Calculated properties

According to harmonic transition-state theory on RPBE//rev-vdW-DF2, the reaction Al(iPr-amd)(CH3)* → Al(iPr-amd)* + CH3* on Al/Ni-terminated NiAl(110) (iPr-amd: N,N'-diisopropylacetamidinate) has a log10(k<sub>1</sub>/s⁻¹), forward step, T = 200 °C of 9.1, a log10(k<sub>1</sub>/s⁻¹), forward step, T = 300 °C of 9.9, a log10(k<sub>1</sub>/s⁻¹), forward step, T = 400 °C of 10.4 and a log10 k<sub>b</sub> (s⁻¹ per site, unit coverages) at 300 °C of 9.1. According to harmonic transition-state theory on optB88-vdW//rev-vdW-DF2, the reaction CH2C(O)CC(C)O* + O* → CHC(O)CC(C)O* + OH* on Mo(321) (remark: the same calculation in rev-vdW-DF2 missed its lab check on barriers) has a log10 of the forward rate constant in s⁻¹ at 200 °C, per site at unit coverages of 1.3, a log10 of the forward rate constant in s⁻¹ at 300 °C, per site at unit coverages of 3.3, a log10 of the forward rate constant in s⁻¹ at 400 °C, per site at unit coverages of 4.8 and a log10 k<sub>b</sub> (s⁻¹ per site, unit coverages) at 300 °C of 4.6.